DFT results

crystal, symmetry, system, theory, remark, result
TiN(100) (clean surface), -, "C atom (bonded to 3 H and C) of intact adsorbed EtI, coverage 0.86 per nm²", r2SCAN ΔSCF on r2SCAN+rVV10 geometries, not checked against measurements, "core-level C 1s binding-energy shift (relative to C bonded to 3 H and C in gaseous EtI, after adding the adsorbate-free surface's work function) -2.09 eV; initial-state part of the C 1s shift (relative to C bonded to 3 H and C in gaseous EtI, after adding the adsorbate-free surface's work function) 0.31 eV; final-state (screening) part of the C 1s shift (relative to C bonded to 3 H and C in gaseous EtI, after adding the adsorbate-free surface's work function) -2.40 eV"
LuPtP, P-6m2, r2SCAN structure, LAK + Boltzmann transport with a constant mean free path, the same calculation in r2SCAN missed its lab check; the lattice has imaginary phonons at 295 K in one or more functionals; a component's sign depends on the scattering that is assumed, "ordinary Hall effect (OHE) coefficient in a weak a-axis magnetic field at 295 K (negative for electrons) -0.480 ×10⁻¹⁰ m³/C; ordinary weak-field Hall coefficient at 295 K with the field along the c axis (negative for electron-like carriers) 10.9 ×10⁻¹⁰ m³/C; low-field ordinary Hall constant at 295 K, averaged over field directions (positive if hole-like) 3.31 ×10⁻¹⁰ m³/C"
clean (111) surface of platinum, -, "reaction HfCp2Me2 → Hf(C5H5)Me2* + C5H5* (HfCp2Me2 = bis(cyclopentadienyl)dimethylhafnium), 1.07 nm² cell", RPBE//r2SCAN+rVV10, "r2SCAN+rVV10 missed its lab check on barriers; a higher saddle may lie on the way; a lower, reacted state exists; its electronic state is in doubt", ΔE‡ (from the adsorbed state) 0.33 eV
gas-phase dissociation GeCl4(NMe3) → GeCl4 + NMe3, -, -, r2SCAN-D4//ωB97X-D3(BJ), not checked against measurements, bond dissociation energy (BDE) at 0 K 0.24 eV
gaseous CdH2⁻, -, "doublet, anion of: cadmium dihydride", ωB97X-D3(BJ), the ion is at best metastable, central atom–ligand distance d(Cd–H) 1.764 Å; H–Cd–H valence angle 137 °
reaction Mo((CH3)3CN)2(N(CH3)2)2* → Mo(CH3C(CH2)(CH3)N)((CH3)3CN)(N(CH3)2)2* + H* on Si-terminated tetragonal MoSi2(112), -, -, harmonic transition-state theory on RPBE//rev-vdW-DF2, -, "base-10 logarithm of the forward reaction rate constant in s⁻¹ at 200 °C -5.0; base-10 logarithm of the forward reaction rate constant in s⁻¹ at 300 °C -1.9; base-10 logarithm of the forward reaction rate constant in s⁻¹ at 400 °C 0.2; lg(k_rev/s⁻¹) at 300 °C, site-normalised, unit coverages -7.2; log10 γ at 300 °C, γ = reaction probability per gas-surface collision -25.4"
the reaction BHCl* → BH* + Cl* on Co(0001), -, -, rev-vdW-DF2, this method missed its lab check, "ETS − EIS, with the adsorbed reactant as initial state 0.45 eV"
a single Cu adatom on Cu(100) with Ta in a quarter of its top layer, -, -, transition-state theory on RPBE with r2SCAN+rVV10's prefactor, "not checked against measurements; the adatom is partly embedded, or the surface buckles under it; the added element's arrangement is assumed", "surface-diffusion hop rate per path, lowest-barrier direction, 25 °C 250000 s⁻¹; surface-diffusion hop rate per path, lowest-barrier direction, 100 °C 7e+06 s⁻¹; surface-diffusion hop rate per path, lowest-barrier direction, 250 °C 3.2e+08 s⁻¹; surface-diffusion hop rate per path, lowest-barrier direction, 400 °C 2.7e+09 s⁻¹"
"F* on GaN(10-10) (1 NH2 per top-layer Ga, 1 H per top-layer N)", -, coverage 1.01 per nm², RPBE-D3//r2SCAN+rVV10, "not checked against measurements; at best metastable, as a reacted form is lower in r2SCAN+rVV10", "energy of adsorption, negative when adsorption is favorable -2.45 eV; adsorption energy with respect to 1/2 F2(g) -1.47 eV"
gaseous tetramethyltin (SnMe4), -, "Sn atom (bonded to 4 C), isolated molecule", PBEsol ΔSCF on r2SCAN+rVV10 geometries, "its calibration, in a metal, may not carry over", "Sn 3d5/2 binding energy (referenced to the vacuum level, calibrated to one measured line) 491.18 eV"
monoclinic HfO2, -, "boron in an interstitial position (B(i)), net spin 1 μB at charge -2 and 0 μB at charge -3, in a metastable form at charge -2", HISS, one charge is never the lowest (negative U); such values missed their lab check, vertical emission energy for recombination of a conduction band electron with the defect in charge state -2 0.40 eV; E_abs for electron photoemission to the conduction band from q = -3 (vertical) 2.34 eV
fluorosilicate glass (SiOF) with 7% F (modelled as Si36F8O68), -, "reaction Si-O + HF → Si-F + H-O of one molecule with one Si-O bond, at one 1.62 Å bond picked for a low transition state, with the attacked Si bonded to 1 F and 3 O, and the leaving O to 2 Si at an angle of 122° to the bond", r2SCAN+rVV10, not checked against measurements; the glass is a bond-switching model, energy of the unreacted molecule adjacent to the bond vs. the isolated molecule and guest-free glass -0.44 eV